Calculations on antimony impurity atoms dissolved in hexagonal Ru (P63/mmc, #194) with optB86b-vdW on r2SCAN geometries (remark: the same calculation in r2SCAN missed its lab check on differences between solutes) yield an equilibrium Ea for diffusion via vacancies, from the ground-state site of 4.73 eV.
With RPBE on r2SCAN geometries, we obtain for ruthenium impurity atoms dissolved in hexagonal Ti (P63/mmc, #194) (remark: the same calculation in r2SCAN missed its lab check on differences between solutes; this route is in doubt) an equilibrium Ea for diffusion via vacancies, from the ground-state site of 2.53 eV.
With RPBE on r2SCAN geometries, we obtain for indium impurity atoms dissolved in hexagonal Hf (P63/mmc, #194) (remark: the same calculation in r2SCAN missed its lab check on differences between solutes) an equilibrium Ea for diffusion via vacancies, from the ground-state site of 3.05 eV.
With RPBE on r2SCAN geometries, we obtain for dissolved Be in W (Im-3m) (remark: the same calculation in r2SCAN missed its lab check on differences between solutes) an equilibrium Ea for diffusion via vacancies, from the ground-state site of 4.87 eV.
Calculations on yttrium impurity atoms dissolved in cubic Al (Fm-3m, #225) with PBEsol on r2SCAN geometries (remark: the same calculation in r2SCAN missed its lab check on differences between solutes) yield an equilibrium Ea for diffusion via vacancies, from the ground-state site of 1.05 eV.
Calculations on osmium impurity atoms dissolved in cubic Cu (Fm-3m, #225) with optB86b-vdW on r2SCAN geometries (remark: the same calculation in r2SCAN missed its lab check on differences between solutes) yield an equilibrium Ea for diffusion via vacancies, from the ground-state site of 2.57 eV.
With RPBE on r2SCAN geometries, we obtain for potassium impurity atoms dissolved in hexagonal Os (P63/mmc, #194) (remark: the same calculation in r2SCAN missed its lab check on differences between solutes) an equilibrium Ea for diffusion via vacancies, from the ground-state site of 4.59 eV.
Calculations on tin impurity atoms dissolved in hexagonal Re (P63/mmc, #194) with RPBE on r2SCAN geometries (remark: the same calculation in r2SCAN missed its lab check on differences between solutes) yield an equilibrium Ea for diffusion via vacancies, from the ground-state site of 4.48 eV.
Calculations on niobium impurity atoms dissolved in hexagonal Zr (P63/mmc, #194) with PBEsol on r2SCAN geometries (remark: the same calculation in r2SCAN missed its lab check on differences between solutes) yield an equilibrium Ea for diffusion via vacancies, from the ground-state site of 2.71 eV.